Computed values

Calculations on Y2LuLaO6 in Pm (ε_[100] = -0.5%, uniaxial) with DFT-r2SCAN (remark: without LO-TO splitting) yield a highest-frequency Γ mode without LO–TO splitting of 585 cm^-1.